{"formula": "Cr3Si-type Mo₃Sn", "case": "r2SCAN structure", "xc": "r²SCAN + spin-orbit coupling + Boltzmann transport with a constant relaxation time", "remark": "the same calculation in r2SCAN missed its lab check on Hall coefficients for a constant mean free path; the mean Hall coefficient's sign depends on the scattering that is assumed", "ordinary RH at 295 K (low-field limit, negative if electron-like) [×10⁻¹⁰ m³/C]": 0.963}
{"formula": "strontium iridium phosphide SrIrP", "sg": "P2₁3, #198", "case": "r2SCAN structure", "xc": "r²SCAN + spin-orbit coupling + Boltzmann transport with a constant relaxation time", "remark": "the same calculation in r2SCAN missed its lab check on Hall coefficients for a constant mean free path", "ordinary RH at 295 K (low-field limit, negative if electron-like) [×10⁻¹⁰ m³/C]": 10.9}
{"formula": "strontium palladium phosphide SrPd₂P₂", "sg": "I4/mmm, #139", "case": "r2SCAN structure", "xc": "HSE06 + Boltzmann transport with a constant mean free path", "remark": "the same calculation in r2SCAN missed its lab check; the mean Hall coefficient's sign depends on the scattering that is assumed", "low-field Hall coefficient R0 for H ∥ a at T = 295 K [×10⁻¹⁰ m³/C]": 0.241, "low-field ordinary RH (295 K, H ∥ c) [×10⁻¹⁰ m³/C]": 0.254, "directional mean of the ordinary Hall coefficient for ωcτ ≪ 1 at 295 K (RH < 0 for electrons) [×10⁻¹⁰ m³/C]": 0.245}
{"formula": "zirconium tin carbide Zr₅Sn₃C", "sg": "P6₃/mcm, #193", "case": "r2SCAN structure", "xc": "PBEsol + Boltzmann transport with a constant relaxation time", "remark": "the same calculation in r2SCAN missed its lab check on Hall coefficients for a constant mean free path; so anisotropic that a polycrystal's value can lie far from the mean", "low-field Hall coefficient R0 for H ∥ a at T = 295 K [×10⁻¹⁰ m³/C]": -3.75, "low-field ordinary RH (295 K, H ∥ c) [×10⁻¹⁰ m³/C]": -10.7, "directional mean of the ordinary Hall coefficient for ωcτ ≪ 1 at 295 K (RH < 0 for electrons) [×10⁻¹⁰ m³/C]": -6.08}
{"formula": "CaPdIn", "sg": "Pnma", "case": "r2SCAN structure, axes b < a < c", "xc": "r²SCAN + Boltzmann transport with a constant relaxation time", "remark": "this method missed its lab check on Hall coefficients for a constant mean free path; a component's sign depends on the scattering that is assumed; so anisotropic that a polycrystal's value can lie far from the mean", "low-field Hall coefficient R0 for H ∥ a at T = 295 K [×10⁻¹⁰ m³/C]": 4.88, "normal Hall coefficient at 295 K (low field along b, negative for n-type conduction) [×10⁻¹⁰ m³/C]": 1.09, "low-field ordinary RH (295 K, H ∥ c) [×10⁻¹⁰ m³/C]": 1.57, "directional mean of the ordinary Hall coefficient for ωcτ ≪ 1 at 295 K (RH < 0 for electrons) [×10⁻¹⁰ m³/C]": 2.51}
{"formula": "ruthenium boride Ru₇B₃", "sg": "P6₃mc, #186", "case": "r2SCAN structure", "xc": "LAK + Boltzmann transport with a constant mean free path", "remark": "the same calculation in r2SCAN missed its lab check", "low-field Hall coefficient R0 for H ∥ a at T = 295 K [×10⁻¹⁰ m³/C]": 0.825, "low-field ordinary RH (295 K, H ∥ c) [×10⁻¹⁰ m³/C]": 5.70, "directional mean of the ordinary Hall coefficient for ωcτ ≪ 1 at 295 K (RH < 0 for electrons) [×10⁻¹⁰ m³/C]": 2.45}
{"formula": "molybdenum ruthenium boride Mo₂RuB₂", "sg": "Pnnm, #58", "case": "r2SCAN structure, axes c < a < b", "xc": "PBEsol + Boltzmann transport with a constant mean free path", "remark": "the same calculation in r2SCAN missed its lab check; the mean Hall coefficient's sign depends on the scattering that is assumed; so anisotropic that a polycrystal's value can lie far from the mean", "low-field Hall coefficient R0 for H ∥ a at T = 295 K [×10⁻¹⁰ m³/C]": -1.76, "normal Hall coefficient at 295 K (low field along b, negative for n-type conduction) [×10⁻¹⁰ m³/C]": 1.68, "low-field ordinary RH (295 K, H ∥ c) [×10⁻¹⁰ m³/C]": 0.933, "directional mean of the ordinary Hall coefficient for ωcτ ≪ 1 at 295 K (RH < 0 for electrons) [×10⁻¹⁰ m³/C]": 0.286}
{"formula": "CsCl-type YAu", "case": "r2SCAN structure", "xc": "r²SCAN + Boltzmann transport with a constant mean free path", "remark": "this method missed its lab check; the bands' parts of the mean Hall coefficient nearly cancel, so unequal scattering could change even its sign", "ordinary RH at 295 K (low-field limit, negative if electron-like) [×10⁻¹⁰ m³/C]": 0.675}
{"formula": "Pt3Ge2", "sg": "Cmcm", "case": "r2SCAN structure, axes a < c < b", "xc": "r²SCAN + Boltzmann transport with a constant relaxation time", "remark": "this method missed its lab check on Hall coefficients for a constant mean free path; a component's sign depends on the scattering that is assumed", "low-field Hall coefficient R0 for H ∥ a at T = 295 K [×10⁻¹⁰ m³/C]": -0.681, "normal Hall coefficient at 295 K (low field along b, negative for n-type conduction) [×10⁻¹⁰ m³/C]": -1.81, "low-field ordinary RH (295 K, H ∥ c) [×10⁻¹⁰ m³/C]": -0.208, "directional mean of the ordinary Hall coefficient for ωcτ ≪ 1 at 295 K (RH < 0 for electrons) [×10⁻¹⁰ m³/C]": -0.899}
{"formula": "Zr-Pd compound Zr₃Pd₄", "sg": "R3̄, #148", "case": "r2SCAN structure", "xc": "LAK + Boltzmann transport with a constant mean free path", "remark": "the same calculation in r2SCAN missed its lab check; a component's sign depends on the scattering that is assumed", "low-field Hall coefficient R0 for H ∥ a at T = 295 K [×10⁻¹⁰ m³/C]": 4.52, "low-field ordinary RH (295 K, H ∥ c) [×10⁻¹⁰ m³/C]": 3.73, "directional mean of the ordinary Hall coefficient for ωcτ ≪ 1 at 295 K (RH < 0 for electrons) [×10⁻¹⁰ m³/C]": 4.26}
{"formula": "orthorhombic PtSi", "sg": "Pnma, #62", "case": "r2SCAN structure, axes b < a < c", "xc": "LAK + Boltzmann transport with a constant mean free path", "remark": "the same calculation in r2SCAN missed its lab check; the lattice has imaginary phonons at 295 K in one or more functionals; the mean Hall coefficient's sign depends on the scattering that is assumed", "low-field Hall coefficient R0 for H ∥ a at T = 295 K [×10⁻¹⁰ m³/C]": 1.47, "normal Hall coefficient at 295 K (low field along b, negative for n-type conduction) [×10⁻¹⁰ m³/C]": -4.28, "low-field ordinary RH (295 K, H ∥ c) [×10⁻¹⁰ m³/C]": 0.566, "directional mean of the ordinary Hall coefficient for ωcτ ≪ 1 at 295 K (RH < 0 for electrons) [×10⁻¹⁰ m³/C]": -0.748}
{"formula": "lanthanum palladium silicide LaPd₂Si₂", "sg": "I4/mmm, #139", "case": "r2SCAN structure", "xc": "r²SCAN + spin-orbit coupling + Boltzmann transport with a constant mean free path", "remark": "the same calculation in r2SCAN missed its lab check", "low-field Hall coefficient R0 for H ∥ a at T = 295 K [×10⁻¹⁰ m³/C]": 1.61, "low-field ordinary RH (295 K, H ∥ c) [×10⁻¹⁰ m³/C]": -1.47, "directional mean of the ordinary Hall coefficient for ωcτ ≪ 1 at 295 K (RH < 0 for electrons) [×10⁻¹⁰ m³/C]": 0.585}
{"formula": "Cu3Au-type Pt₃Zn", "case": "r2SCAN structure", "xc": "LAK + Boltzmann transport with a constant mean free path", "remark": "the same calculation in r2SCAN missed its lab check", "ordinary RH at 295 K (low-field limit, negative if electron-like) [×10⁻¹⁰ m³/C]": 0.663}
{"formula": "Pt5P2", "sg": "C2/c", "case": "r2SCAN structure, axes b < c < a", "xc": "r²SCAN + Boltzmann transport with a constant mean free path", "remark": "this method missed its lab check; a component's sign depends on the scattering that is assumed; the bands' parts of the mean Hall coefficient nearly cancel, so unequal scattering could change even its sign", "directional mean of the ordinary Hall coefficient for ωcτ ≪ 1 at 295 K (RH < 0 for electrons) [×10⁻¹⁰ m³/C]": 0.598}
{"formula": "LiIr", "sg": "P-6m2", "case": "r2SCAN structure", "xc": "HSE06 + Boltzmann transport with a constant relaxation time", "remark": "the same calculation in r2SCAN missed its lab check on Hall coefficients for a constant mean free path; so anisotropic that a polycrystal's value can lie far from the mean; numerically unsure, as it hardly conducts in one direction", "low-field Hall coefficient R0 for H ∥ a at T = 295 K [×10⁻¹⁰ m³/C]": 5.40, "low-field ordinary RH (295 K, H ∥ c) [×10⁻¹⁰ m³/C]": 1.54, "directional mean of the ordinary Hall coefficient for ωcτ ≪ 1 at 295 K (RH < 0 for electrons) [×10⁻¹⁰ m³/C]": 4.12}
{"formula": "Cu3Au-type HfRh₃", "case": "r2SCAN structure", "xc": "LAK + Boltzmann transport with a constant mean free path", "remark": "the same calculation in r2SCAN missed its lab check", "ordinary RH at 295 K (low-field limit, negative if electron-like) [×10⁻¹⁰ m³/C]": 1.33}
{"formula": "AuCu3-type ScIn₃", "case": "r2SCAN structure", "xc": "LAK + Boltzmann transport with a constant relaxation time", "remark": "the same calculation in r2SCAN missed its lab check on Hall coefficients for a constant mean free path", "ordinary RH at 295 K (low-field limit, negative if electron-like) [×10⁻¹⁰ m³/C]": -4.45}
{"formula": "Cu-Al compound Cu₃Al", "sg": "Pmmn, #59", "case": "r2SCAN structure, axes a < c < b", "xc": "r²SCAN + Boltzmann transport with a constant mean free path", "remark": "this method missed its lab check", "low-field Hall coefficient R0 for H ∥ a at T = 295 K [×10⁻¹⁰ m³/C]": 0.584, "normal Hall coefficient at 295 K (low field along b, negative for n-type conduction) [×10⁻¹⁰ m³/C]": 0.454, "low-field ordinary RH (295 K, H ∥ c) [×10⁻¹⁰ m³/C]": 0.406, "directional mean of the ordinary Hall coefficient for ωcτ ≪ 1 at 295 K (RH < 0 for electrons) [×10⁻¹⁰ m³/C]": 0.481}
{"formula": "Hf-Co-Bi compound Hf₆CoBi₂", "sg": "P6̄2m, #189", "case": "r2SCAN structure", "xc": "r²SCAN + spin-orbit coupling + Boltzmann transport with a constant mean free path", "remark": "the same calculation in r2SCAN missed its lab check; so anisotropic that a polycrystal's value can lie far from the mean", "low-field Hall coefficient R0 for H ∥ a at T = 295 K [×10⁻¹⁰ m³/C]": -2.17, "low-field ordinary RH (295 K, H ∥ c) [×10⁻¹⁰ m³/C]": 41.0, "directional mean of the ordinary Hall coefficient for ωcτ ≪ 1 at 295 K (RH < 0 for electrons) [×10⁻¹⁰ m³/C]": 12.2}
{"formula": "Sr-Au compound SrAu₅", "sg": "P6/mmm, #191", "case": "r2SCAN structure", "xc": "HSE06 + Boltzmann transport with a constant relaxation time", "remark": "the same calculation in r2SCAN missed its lab check on Hall coefficients for a constant mean free path", "low-field Hall coefficient R0 for H ∥ a at T = 295 K [×10⁻¹⁰ m³/C]": -0.395, "low-field ordinary RH (295 K, H ∥ c) [×10⁻¹⁰ m³/C]": -2.23, "directional mean of the ordinary Hall coefficient for ωcτ ≪ 1 at 295 K (RH < 0 for electrons) [×10⁻¹⁰ m³/C]": -1.01}
{"formula": "Hf2Al3", "sg": "Fdd2", "case": "r2SCAN structure, axes c < a < b", "xc": "LAK + Boltzmann transport with a constant mean free path", "remark": "the same calculation in r2SCAN missed its lab check", "low-field Hall coefficient R0 for H ∥ a at T = 295 K [×10⁻¹⁰ m³/C]": 4.17, "normal Hall coefficient at 295 K (low field along b, negative for n-type conduction) [×10⁻¹⁰ m³/C]": 2.75, "low-field ordinary RH (295 K, H ∥ c) [×10⁻¹⁰ m³/C]": 5.44, "directional mean of the ordinary Hall coefficient for ωcτ ≪ 1 at 295 K (RH < 0 for electrons) [×10⁻¹⁰ m³/C]": 4.12}
{"formula": "NiZnSb", "sg": "F-43m", "case": "r2SCAN structure", "xc": "HSE06 + Boltzmann transport with a constant mean free path", "remark": "the same calculation in r2SCAN missed its lab check", "ordinary RH at 295 K (low-field limit, negative if electron-like) [×10⁻¹⁰ m³/C]": 1.88}
{"formula": "BaPt4Ge12", "sg": "Im-3", "case": "r2SCAN structure", "xc": "HSE06 + Boltzmann transport with a constant mean free path", "remark": "the same calculation in r2SCAN missed its lab check", "ordinary RH at 295 K (low-field limit, negative if electron-like) [×10⁻¹⁰ m³/C]": 6.03}
{"formula": "ScPtP", "sg": "Pnma", "case": "r2SCAN structure, axes b < a < c", "xc": "PBEsol + Boltzmann transport with a constant mean free path", "remark": "the same calculation in r2SCAN missed its lab check", "low-field Hall coefficient R0 for H ∥ a at T = 295 K [×10⁻¹⁰ m³/C]": 59.2, "normal Hall coefficient at 295 K (low field along b, negative for n-type conduction) [×10⁻¹⁰ m³/C]": 35.1, "low-field ordinary RH (295 K, H ∥ c) [×10⁻¹⁰ m³/C]": -0.274, "directional mean of the ordinary Hall coefficient for ωcτ ≪ 1 at 295 K (RH < 0 for electrons) [×10⁻¹⁰ m³/C]": 31.4}